First-principles data

Formula  Symmetry  System  Theory  Remark  Result
HgMg2S2Se  Cm, no. 8  -  r²SCAN  -  reciprocal of the direction-averaged inverse hole effective mass 0.358 m₀; VRH shear modulus G 17.28 GPa; Hill-averaged Young's modulus 46.96 GPa; Voigt-Reuss-Hill Poisson ratio ν_VRH 0.359; longitudinal acoustic velocity (polycrystalline average) 4.238 km s⁻¹; polycrystalline transverse sound velocity 1.988 km s⁻¹
Ba4Ag2N  -  (010) film, about 12 Å thick (on the ordered crystal's own axes), with Ca for the outermost Ba  HSE  -  work function 2.50 eV
Sr3As2  Immm  (100) surface, 6.8 Å film  HISS  -  work function 3.18 eV
NiCuSn4  P4/mmm  In substituting for Sn, 1 in 16  r2SCAN+SOC  doubtful: it includes the strain energy of another functional's geometry  ΔE_sub -0.34 eV
GeSi7  R-3m  under +0.8% of biaxial strain in the (0001) plane ({111} on the underlying cubic axes)  mBEEF  -  electronic DOS in a window of about ±0.4 eV centered on the Fermi energy 0.469 states/eV per atom
Cu2AlBSe4  I-4, no. 82  -  HSE  -  computed lowest direct bandgap 2.644 eV
TiTaMn4  F-43m, no. 216  -  GGA-PBEsol  -  electronic DOS in a window of about ±0.4 eV centered on the Fermi energy 1.374 states/eV per atom; spin polarization P close to the Fermi level 7.07 %; largest local magnetic moment (spin contribution) 0.543 Bohr magnetons
TiNbSi  P-62m, no. 189  -  GGA-PBEsol  -  C33 261.1 GPa; C44 111.4 GPa; Voigt-Reuss-Hill Poisson ratio ν_VRH 0.278; longitudinal acoustic velocity (polycrystalline average) 7.133 km s⁻¹; polycrystalline transverse sound velocity 3.956 km s⁻¹; Debye temperature ΘD from the average sound velocity 525.9 K
Pd4Te  P-421c  (001) surface, 8.6 Å film  vdW-DF2  -  work function 5.11 eV
Hf3V3Ag4  Amm2  -  HSE  doubtful  enthalpy of mixing ΔH_mix from the I4/mmm end members V3Ag2 and Hf3Ag2 0.622 meV per atom
Ti2Ag  I4/mmm, no. 139  Pb_Ag center, 1 out of 9  WC  -  electronic DOS in a window of about ±0.4 eV centered on the Fermi energy 0.892 states/eV per atom
GaAlAsSb (100)  Pmm2, no. 25  d_slab = 14.6 Å  HSE  -  conduction band minimum below the vacuum level 4.03 eV
Ti4GaC2Se  P-6m2  (11-20) surface, 7.8 Å film  r²SCAN  -  surface energy per unit area 2.13 J m⁻²
TaNbSi  Fmmm, no. 69  -  vdW-DF2  doubtful: it includes the strain energy of another functional's geometry  E_form -0.30 eV/atom
FePd2Cu  -  (100) slab, ~8 Å slab cut parallel to the {110} planes of the tetragonal parent structure  r²SCAN  -  net magnetization 1.02 μ_B/atom
WMo5Co7  R3m, no. 160  Ta_W center, 1 out of 4  GGA-PBEsol  -  ΔE_sub -0.65 eV
CuGa5Te8  C2, no. 5  V_Te⁰ center (site 3 of 4), 42-atom cell, μi = μi(pure element)  DFT-LDA  doubtful: it includes the strain energy of another functional's geometry  formation energy E_f 2.06 eV
RuIrO4  Cmmm  -  r²SCAN  -  a 6.350 Å; b 6.360 Å; lattice parameter c 3.148 Å
Sc4RuPd3 (110)  P4/mmm, no. 123  d_slab = 11.3 Å  GGA-PBEsol  doubtful  electronic DOS in a window of about ±0.2 eV centered on the Fermi energy 0.622 states/eV per atom
Nb2Mn3Pd  P63/mmc, no. 194  Ag_Pd center, 1 out of 6  r2SCAN+rVV10+SOC  doubtful: the average over energy may be far from the value at the Fermi level itself, and can even change the other way  electronic DOS in a window of about ±0.4 eV centered on the Fermi energy 0.867 states/eV per atom
LaHf2Ir2  I4/mmm  Pt substituting for Ir, 10% Pt  r²SCAN  -  a 4.522 Å; lattice parameter c 10.99 Å; mean distance between the dopant and its 5 nearest neighbours 2.692 Å; relative variation of the volume per atom 0.258 %
MnRh5Cu2  I4/mmm, no. 139  -  GGA-PBEsol  -  electronic DOS in a window of about ±0.2 eV centered on the Fermi energy 0.982 states/eV per atom; spin polarization P close to the Fermi level 24.12 %; VRH shear modulus G 120.3 GPa; Hill-averaged Young's modulus 308.1 GPa; C11 369.5 GPa; C12 168.9 GPa
Rb2TiF5 (010)  Immm, no. 71  d_slab = 9.5 Å  r²SCAN  -  surface energy per unit area 0.51 J m⁻²
MgSc7Rh2Ag6  I4mm, no. 107  -  OFR2  doubtful: it includes the strain energy of another functional's geometry  E_form -0.42 eV/atom
In3GaAl2P6  Pm, no. 6  Ga_Al⁰ center (site 1 of 2), 24-atom cell, μi = μi(pure element)  HSE  doubtful: it includes the strain energy of another functional's geometry  formation energy E_f 0.47 eV
HgIn4Sb4Se  Cm, no. 8  -  HSE  -  computed electronic band gap 0.16 eV
Y3Pt2Ni  -  (110) film, about 12 Å thick ({110} on the underlying cubic axes), with Co for the outermost Pt  SG4  -  work function 3.21 eV
LaGa  Cmcm  -  r²SCAN  -  Debye temperature ΘD from the average sound velocity 253.7 K
SmCo2Ge2 (101)  I4/mmm, no. 139  d_slab = 11.0 Å  GGA-PBEsol  -  work function 4.56 eV
Ta4SnC2P  P-6m2  (11-20) surface, 8.1 Å film  WC  -  electronic DOS in a window of about ±0.2 eV centered on the Fermi energy 0.573 states/eV per atom
Sn6Ge7Si3  Pm  neutral Sn-on-Ge antisite (site 2 of 7), 32-atom cell  HSE  -  computed energy gap between occupied and unoccupied states 0.000 eV
Pd2Zn3  R-3m  Hg substituting for Zn (next to 6 Pd and 8 Zn), 1 in 21  AM05  doubtful: it includes the strain energy of another functional's geometry  ΔE_sub 0.92 eV